CaRuIrB2 [I-4m2] | r²SCAN | shortest Ir–B distance: 2.09 Å | shortest Ru–B distance: 2.09 Å | shortest Ca–B distance: 3.10 Å
BaSi7P10 [P1] | r²SCAN | shortest Si–P distance: 2.19 Å | shortest Ba–P distance: 3.43 Å
Ba2LaGaS5 [Cmc21] | r2SCAN+rVV10 | shortest Ga–S distance: 2.21 Å | shortest La–S distance: 2.76 Å | shortest Ba–S distance: 3.12 Å
Cl6 Cr1 Na1 Zn1 [P-31c] | r2SCAN+U | shortest Cr–Cl distance: 2.36 Å | shortest Zn–Cl distance: 2.45 Å | shortest Na–Cl distance: 2.82 Å
Ca1 Rh4 Si2 [P42/mnm] | r²SCAN | shortest Rh–Si distance: 2.44 Å | shortest Ca–Si distance: 2.91 Å
Br1 Cu1 P4 S3 [P-1] | r2SCAN+rVV10 | shortest P–S distance: 2.08 Å | shortest Cu–P distance: 2.20 Å | shortest Cu–Br distance: 2.42 Å
BaPuS3 [Pnma] | r2SCAN+rVV10 | shortest Pu–S distance: 2.65 Å | shortest Ba–S distance: 3.14 Å
Ag3 La1 Sn2 [C2/m] | r²SCAN | shortest Ag–Sn distance: 2.77 Å | NN Ag–Ag separation: 2.78 Å | shortest La–Ag distance: 3.29 Å
Cs3 La3 Pu1 Te8 [R-3m] | r2SCAN+rVV10 | shortest Pu–Te distance: 3.09 Å | shortest La–Te distance: 3.22 Å | shortest Cs–Te distance: 3.81 Å
Ca2 Ga1 S5 Sc1 [Cmc21] | r²SCAN | shortest Ga–S distance: 2.21 Å | shortest Sc–S distance: 2.48 Å | shortest Ca–S distance: 2.83 Å
Sc4NCl6 [Pbam] | r²SCAN | shortest Sc–N distance: 2.21 Å | shortest Sc–Cl distance: 2.54 Å
Ni1 P1 Zr1 [P63/mmc] | r²SCAN | shortest Ni–P distance: 2.15 Å | shortest Zr–P distance: 2.83 Å
Al1 P1 Pt5 [P4/mmm] | r²SCAN | shortest Pt–P distance: 2.44 Å | shortest Pt–Al distance: 2.77 Å
Np2 Pa1 Rb2 Se6 [C2/m] | r2SCAN+rVV10 | shortest Pa–Se distance: 2.87 Å | shortest Np–Se distance: 2.95 Å | shortest Rb–Se distance: 3.44 Å
rhombohedral perovskite barium cerate | r²SCAN | shortest Ce–O distance: 2.25 Å | shortest Ba–O distance: 2.69 Å
SrAu2ZnGe [Imm2] | r²SCAN | shortest Au–Ge distance: 2.52 Å | shortest Zn–Ge distance: 2.60 Å | shortest Sr–Au distance: 3.35 Å
Ag1 Au2 Ca4 Pd1 [R-3m] | r²SCAN | shortest Ca–Pd distance: 3.03 Å | shortest Ca–Au distance: 3.08 Å | shortest Ca–Ag distance: 3.15 Å
palladium dioxide [P63mc] | r2SCAN+rVV10 | shortest Pd–O distance: 2.01 Å
Ca3 S4 Sn1 [P4/mmm] | r²SCAN | shortest Ca–S distance: 2.84 Å | shortest Sn–S distance: 2.86 Å
Br8 Cu2 Pd1 Tl3 [P-3m1] | r2SCAN+U+rVV10 | shortest Cu–Br distance: 2.28 Å | shortest Pd–Br distance: 2.58 Å | shortest Tl–Br distance: 3.08 Å
Pu2 Te6 Ti1 Tl3 [C2/m] | r2SCAN+rVV10 | shortest Ti–Te distance: 2.87 Å | shortest Pu–Te distance: 3.12 Å | shortest Tl–Te distance: 3.38 Å
Al1 Y1 Zn2 [Cmcm] | r²SCAN | NN Zn–Zn separation: 2.41 Å | shortest Zn–Al distance: 2.46 Å | shortest Y–Al distance: 3.12 Å
Ca3 Ga3 Zn1 [C2/m] | r²SCAN | NN Ga–Ga separation: 2.55 Å | shortest Zn–Ga distance: 2.58 Å | shortest Ca–Ga distance: 3.11 Å
CuI2Cl [P21/m] | r2SCAN+rVV10 | shortest Cu–Cl distance: 2.30 Å | shortest Cu–I distance: 2.55 Å